Computed values

hexagonal MoS2 (molybdenum disulphide) in P-6m2 | DFT (LDA) | calculated band gap 1.2 eV
trigonal InSbSe2Te in P3m1 | DFT (LDA) | calculated band gap 0.0 eV
monoclinic GaB4AsSb4 in Cm, -3.6% biaxial strain parallel to (001), zero out-of-plane strain | optB88-vdW | calculated band gap 0.0 eV
tetragonal K2LiAg3V2O8 in P-4, -2% equibiaxial strain in (001) | hybrid DFT (HSE06) | calculated band gap 3.3 eV
SiPd2 in I4/mmm, +3.38% shear strain between [100] and [001] | SCAN+rVV10 | calculated band gap 0.0 eV; vs experiment: unstrained SiPd2 (P-62m): band gap 0 eV (a metal, no gap)
orthorhombic Cd3SnS3Te in Amm2, at the lattice parameters of Pb3SnS3Te | hybrid DFT (HSE06) | calculated band gap 0.5 eV
orthorhombic B3AlP3As in Pmm2 | hybrid DFT (HSE06) | calculated band gap 0.8 eV
trigonal ordered PtS0.75Se0.25Te in P3m1 | DFT (LDA) | calculated band gap 0.0 eV
rhombohedral Ta2W3Mo2 in R-3m, +2% biaxial strain parallel to (0001), zero out-of-plane strain | hybrid DFT (HSE06) | calculated band gap 0.0 eV
orthorhombic Nb5Ir7 in Pmm2, uniaxial strain ∥ [010]: -1.2% | DFT (r2SCAN) | calculated band gap 0.0 eV
Y3Hg4Al2 in C2/m | DFT-PBEsol | calculated band gap 0.0 eV
monoclinic AgAuCl4 (silver tetrachloroaurate) in C2/m, uniaxial strain ∥ [001]: +3% | r²SCANh | calculated band gap 1.5 eV